Computed values

[r2SCAN on HSE06 geometries] wurtzite GaN, N_i, charge +1, spin 1, about Cs symmetry, nucleus: N with 1 N at 1.26 Å and 2 Ga at 1.96 Å, part of the defect and with the most spin, mean of 2 alike: C_Q(¹⁴N) = 0.72 MHz, ∫(ρ↑ − ρ↓) dV over the atom's Voronoi cell = 0.788 electrons